amorphous SiO₂ with 1.4 × 10¹⁴ free OH groups/cm², etch step (*O)3Si(OH) + H2O(g) → (*O)2Si(OH)2 + *OH (H2O breaking the Si-O back bond), four-coordinate Si site, Si-O = 1.62/1.63/1.65/1.66 Å in the initial state, 1.66 Å bond dissociates, 1.45 nm² periodic cell; transition-state theory on r²SCAN+rVV10 (remark: this method missed its lab check on barriers; one patch of a glass that a learned potential made; one site of one small amorphous model; the surface is metastable, as it has a lower form); log10 of the rate of crossing the barrier in s⁻¹ (from the gas at 1 Torr, per free site, 250 °C): 3.0; log10 of the rate of crossing the barrier in s⁻¹ (from the gas at 1 Torr, per free site, 600 °C): 2.6; log10 of the rate constant of crossing the barrier in s⁻¹ (from the adsorbed state, 25 °C): 2.1; log10 of the rate constant of crossing the barrier in s⁻¹ (from the adsorbed state, 250 °C): 6.3; log10 of the rate constant of crossing the barrier in s⁻¹ (from the adsorbed state, 600 °C): 8.6